Computed values

crystal	system	theory	energy of mixing from GeP and SiP as such sheets [meV/atom]
Si₂GeP₃	atomically thin sheet	r²SCAN	2.777
Si₅GeP₆	atomically thin sheet	GGA-PBE	4.969